Calculated properties

An ordered monolayer of the aminosilane C8H21NSi (O-H* + R-SiMe2(NMe2) → O-SiMe2R* + HNMe2, R = butyl) on hydroxyl-covered (0001) plane of α-phase Al2O3 with 15.3 × 10¹⁴ bridging OH groups per cm² (3.41 molecules per nm², 2 per cell) was studied in optB88-vdW on rev-vdW-DF2 geometries (remark: this kind of calculation missed its lab check; such changes were mostly too negative), where its ΔΦ (vacuum level shift, no band bending) equals 0.43 eV.
An ordered monolayer of the carboxylic acid C9H18O2 (R-COOH → RCOO* + ½ H2, R = octyl) on (111) face of bare copper (4.55 molecules per nm², 1 per cell) was studied in rev-vdW-DF2 (remark: this kind of calculation missed its lab check; such changes were mostly too negative), where its coating-induced work function change equals -1.06 eV.
An ordered monolayer of the phosphonic acid C2H7O3P (R-PO(OH)2 → RPO3H* + ½ H2, R = ethyl) on (0001) face of bare ruthenium (3.97 molecules per nm², 1 per cell) was studied in BEEF-vdW on rev-vdW-DF2 geometries (remark: this kind of calculation missed its lab check; such changes were mostly too negative), where its coating-induced work function change equals -2.35 eV.
Within BEEF-vdW on rev-vdW-DF2 geometries, an ordered monolayer of the sulfonic acid C10H5F17O3S (R-SO3H → RSO3* + H*, R = 1H,1H,2H,2H-perfluorodecyl, H* on a surface anion) on bare (111) surface of Cu2O (3.23 molecules per nm², 1 per cell) (remark: this kind of calculation missed its lab check; such changes were mostly too negative; a non-stoichiometric surface may be more stable; includes a rearrangement of the surface) is found to have a ΔΦ (vacuum level shift, no band bending) of 0.58 eV.